DFT results

LAK on r2SCAN geometries gives an O atom (bonded to 1 Ga and 3 Zn; 3.77 Å from the defect) at interstitial H (charge -1; as H on metal; nearest metals In at 1.8 Å, Zn at 2.0 Å, In at 2.2 Å, In at 2.7 Å and Zn at 2.8 Å) in InGaZnO₄ (amorphous) (remark: such values missed their lab check; a learned potential made the glass; usually not the lowest form at this charge) an oxygen-17 quadrupolar coupling C_Q of -1.49 MHz.
HSE06 on r2SCAN geometries predicts that an O atom (bonded to 2 In and 1 Ga at 1.86 to 2.27 Å) in amorphous In-Ga-Zn-O (In:Ga:Zn = 1:3:2) (defect-free, melt-quenched sample 5) (remark: such values missed their lab check; a learned potential made the glass) has an oxygen-17 quadrupolar coupling C_Q of 4.77 MHz.
HSE06 on r2SCAN geometries gives an O atom (bonded to 1 In and 2 Ga at 1.82 to 2.34 Å) in amorphous In-Ga-Zn-O (In:Ga:Zn = 2:2:1) (defect-free, melt-quenched sample 7) (remark: such values missed their lab check; a learned potential made the glass) an oxygen-17 quadrupolar coupling C_Q of -4.91 MHz.
HSE06 on r2SCAN geometries predicts that an O atom (bonded to 3 In and 1 Ga at 1.92 to 2.47 Å) in amorphous In-Ga-Zn-O (In:Ga:Zn = 2:1:1) (defect-free, melt-quenched sample 7) (remark: such values missed their lab check; a learned potential made the glass) has an oxygen-17 quadrupolar coupling C_Q of -2.58 MHz.
r²SCAN predicts that an O atom (bonded to 2 In and 2 Zn; 3.40 Å from the defect) at interstitial H (charge -1; as a hydroxyl; nearest metals Ga at 2.3 Å, Zn at 2.5 Å, Zn at 2.5 Å, Zn at 2.5 Å and Ga at 2.6 Å) in amorphous In-Ga-Zn-O (In:Ga:Zn = 4:2:3) (remark: such values missed their lab check; a learned potential made the glass; it may ionize in a larger cell; metals trap two of the electrons, and in HSE06 such forms are almost never as stable as charge +1) has an oxygen-17 quadrupolar coupling C_Q of -2.10 MHz and an asymmetry ηQ of the quadrupole coupling tensor of 0.61.
LAK on r2SCAN geometries predicts that an O atom (bonded to 2 In and 2 Zn; 2.82 Å from the defect) at an O vacancy holding one H (charge +1; as H on metal; the missing O was bonded to 3 In and 1 Ga; nearest metals Ga at 1.8 Å, In at 2.2 Å, In at 2.3 Å, In at 2.3 Å and In at 3.4 Å) in amorphous In-Ga-Zn-O (In:Ga:Zn = 5:1:3) (remark: such values missed their lab check; a learned potential made the glass; the sign means little, as η is near 1) has an oxygen-17 quadrupolar coupling C_Q of 2.20 MHz.